Calculated properties

## ZrTi2V6 (C2/m), in the ZrTi2Nb6 lattice
r²SCAN results
compression modulus: 56 GPa

## Ta3MoW2C3 (P3m1)
r²SCAN results
compression modulus: 294 GPa

## La3GeS2 (C2/m), ordered, space group C2/m
PET-OMAD-S (machine-learned potential) results
compression modulus: 73 GPa

## BaCu2O3 (Cmmm)
SevenNet-0 (machine-learned potential) results
compression modulus: 91 GPa